Calculated properties

* CaLaAlO4 in I4mm: PBE hole mass (harmonic mean over directions) 1.414 m_e